DFT results

We ran PET-MAD-S 1.6 (machine-learned potential) on PtRu$_2$ (C2/c) and found that its mean atomic volume is 14.0 Å^3/atom.
We ran MACE-MPA-0 (machine-learned potential) on Nb$_2$TiCN$_2$ (I4mm) and found that its lowest q = 0 optical phonon frequency ν$_{opt}$ (minus sign if imaginary) is 108.7 1/cm.
When ordered In$_{0.5}$Ga$_{0.5}$Se$_{0.75}$Te$_{0.25}$ (P3m1) (shear strain of +2.4% between the [11$\bar{2}$0] and [0001] directions) is calculated with HSE06, the computed smallest valence-to-conduction band gap at the same k-point is 0.598 eV.
We ran PBEsol on ordered Si$_{0.5}$Ge$_{0.5}$ (C2/c) and found that its computed smallest valence-to-conduction band gap at the same k-point is 0.577 eV.
We ran PBEsol on ZrTiO4 (F-43m) (on the lattice of GeTiO4) and found that its average distance from the Zr site to its 4 nearest neighbors is 1.834 angstrom.
When 1T-platinum diselenide (pressure: 1 GPa) is calculated with r²SCAN, the density of states within about 0.2 eV of the Fermi energy is 0.195 states/eV per atom.
When Ti2TaW3 (P3m1) (-0.8% biaxial strain in the (0001) plane) is calculated with r²SCAN, the a-axis lattice constant is 4.473 angstrom, the lattice parameter c is 5.634 angstrom, the mass per unit volume is 14.09 g/cm^3, the mean nearest-neighbour distance is 2.724 angstrom, the shortest center-to-vertex distance in the Ta coordination polyhedron is 2.715 angstrom and the longest Ta bond length in the first coordination shell is 3.267 angstrom.
When BaH$_2$GeO$_4$ (I$\bar{4}$2d) (pressure: 6 GPa) is calculated with r²SCAN, the mean atomic volume is 11.9 Å^3/atom.
When a two-dimensional crystal of ordered WS$_{0.5}$Se$_{1.5}$ is calculated with PBEsol+SOC (remark: doubtful), the IP is 5.22 eV.
We ran rev-vdW-DF2 on Ga$_2$PBr (P$\bar{6}$m2) and found that its mass per unit volume is 3.478 g/cm^3, its mean nearest-neighbour distance is 2.537 angstrom, its a-axis lattice constant is 3.873 angstrom, its lattice parameter c is 18.40 angstrom and its average distance from the Ga site to its 3 nearest neighbors is 2.537 angstrom.
When Al4S3Se3 (P2/m) (-0.75% uniaxial strain along [100]) is calculated with MACE-MPA-0+D3(BJ) (machine-learned potential), the mean atomic volume is 19.6 Å^3/atom.
We ran PBE on ordered Mn$_2$Ga$_{0.5}$Al$_{0.5}$C (P$\bar{6}$m2) and found that its density of states within about 0.2 eV of the Fermi energy is 0.599 states/eV per atom, its spin polarisation near the Fermi level is -15.59 % and its maximum local spin moment is 1.816 μ_B.